Calculated properties

When Al2TeO6 (space group P42/mnm) is calculated with r2SCAN+rVV10, averaged at 300 K, the mean hole mass is 1.37 mₑ.
When Nb10Zn2C7 (space group Pm) is calculated with DFT-r2SCAN, the bulk modulus is 210 GPa.
We ran r2SCAN+U on BeCo23O24 (space group Cm) and found that its formation energy is -1.26 eV per atom.
When Na7EuBe8SiO4(AsO4)7 (space group C2) is calculated with DFT-r2SCAN, the volume is 12.2 Å³ per atom.
When the (100) surface of CoAlSi (space group Pnma) (no spin) is calculated with DFT-r2SCAN, the surface energy is 1.73 J/m².
When CeAl3 (P63/mmc) is measured, the ordered moment is 0.3 μB (for Ce). When L12 CeAl3 is calculated with DFT-r2SCAN, the largest atomic moment is 0.61 μB, the magnetisation is 0.00 T, the size of the spin polarisation at Fermi level is 0.00 % and the lead of parallel spins over the best other order is -17 meV per magnetic atom.
When Mg3HfTi5O3N6 (space group C2/m) is calculated with DFT-r2SCAN, the surface energy of the lowest termination of the easiest face is 1.19 J/m² and the work function of the lowest termination of the easiest face is 1.35 eV.
We ran r2SCAN+rVV10 on a (010) slab of Cs2LiAlAs2 (space group Ibam) and found that its semilocal ionisation energy is 1.51 eV and its semilocal electron affinity is -0.15 eV.
We ran DD-RSH-CAM with spin-orbit coupling on Sc2Te3 (space group R-3m) and found that its calculated band gap is 0.87 eV.
We ran DFT-HSE06 on La6MoO12 (space group R-3) and found that its magnetic moment is 0.00 μB per atom.
When a (11-23) slab of Mg4Zn2As2Te3 (space group P6_3/mmc) is calculated with r2SCAN+rVV10 (remark: perhaps lowered by a distortion), the surface energy is 0.71 J/m².
When a neutral N-site vacancy (V_N) in CeAl31N32 (space group P-43m) is calculated with DFT-r2SCAN, the change of the net moment by a vacancy is 1 μB.
When Ba3TaF11 (space group Cmc2_1) is calculated with r2SCAN+rVV10, the formation energy is -4.02 eV per atom.
We ran DFT-r2SCAN on ordered AcSe0.5S0.5 (space group R-3m) and found that its volume is 30.0 Å³ per atom.
When In3Al7Sb10 (space group C222) is calculated with DD-r2SCANH with spin-orbit coupling, the calculated band gap is 1.43 eV.
When La4CuAu2As8 (space group C2) is calculated with DFT-r2SCAN, the formation energy is -0.95 eV per atom.
We ran RPBE on Rh8CdZn7Sb8 (space group Fm-3m) and found that its adsorption energy of H by RPBE is -0.19 eV.
We ran DFT-r2SCAN on the (102) surface of Zn2SnSiAs4 (space group I-4) and found that its surface energy is 0.74 J/m².
We ran a learned potential, on a structure that the potential relaxed and DFT didn't on LuTe3 (space group P2_1) and found that its volume by a learned potential, on a structure that it relaxed and DFT didn't is 32.61 Å³ per atom, its formation energy by a learned potential, on a structure that it relaxed and DFT didn't is -0.873 eV per atom and its energy above rivals by a learned potential, on a structure that it relaxed and DFT didn't is 117 meV per atom.
We ran HSEsol on Ba2LuHfHO5 (space group P4/mmm) and found that its magnetic moment is 0.00 μB per atom.
We ran DFT-r2SCAN on VNi12CuZn2 (space group P4/mmm) and found that its largest atomic moment is 0.55 μB, its magnetisation is 0.28 T and its size of the spin polarisation at Fermi level is 68 %.
When Al2TeS2 (space group I4_1md) is calculated with r2SCAN+rVV10, the density is 3.24 g/cm³, the energy above competing phases is -8 meV/atom and the cohesive energy is 4.25 eV/atom.
In experiments on MgSe (zincblende, F-43m), the band gap is 4.0 eV. We ran DFT-r2SCAN on NiAs-type MgSe (space group P63/mmc) and found that its calculated band gap is 3.13 eV.
We ran a calculation of effective masses (r2SCAN on HSE06's structure, without spin-orbit coupling) on LiGa3O2N2 (space group Pmc2_1) (remark: or more) and found that its hole mass in the heaviest direction is 50 mₑ.